Simulation summary

Pmn21-HfO2 (polar orthorhombic) as a freestanding (011) slab 5 cation layers thick (indexed on a 3.4 × 5.1 × 3.8 Å cell, with 1 × (OH⁻ added on the positive face and H⁺ added on the negative face) per 43 Å² cell, faces named by its polarization as cut) was studied in PBEsol on r2SCAN+rVV10 geometries (remark: not checked against measurements), where its energy of the crystal that it was cut from relative to the bulk monoclinic (P21/c) phase equals 115.1 meV per cation. a free-standing (101) film of 4 cation layers cut from polar orthorhombic (Pca21) ZrO2 (polar axis c, bare) was studied in LDA on r2SCAN+rVV10 geometries (remark: not checked against measurements), where its energy of the crystal that it was cut from relative to the bulk monoclinic (P21/c) phase equals 40.1 meV per cation and its vacuum level at the polarization's positive face minus that at its negative face equals -0.91 eV. an unsupported (101) nanosheet comprising 4 cationic layers of orthorhombic Pca21-Hf0.5Zr0.5O2 (polar axis along c, alternating Hf and Zr planes, clean surfaces) was studied in r2SCAN on r2SCAN+rVV10 geometries (remark: not checked against measurements), where its energy of the crystal that it was cut from relative to the bulk monoclinic (P21/c) phase equals 54.6 meV per cation and its vacuum level at the polarization's positive face minus that at its negative face equals -0.95 eV.